Simulation summary

When the La-Pt-Cu compound LaPt2Cu (space group R-3m) is calculated with r2SCAN meta-GGA, the Im ε_inter at ħω = 0.5 eV is 83, the Im ε_inter at ħω = 0.75 eV is 43, the Im ε_inter at ħω = 1 eV is 32, the Im ε_inter at ħω = 1.25 eV is 27, the Im ε_inter at ħω = 1.5 eV is 30 and the Im ε_inter at ħω = 2 eV is 21.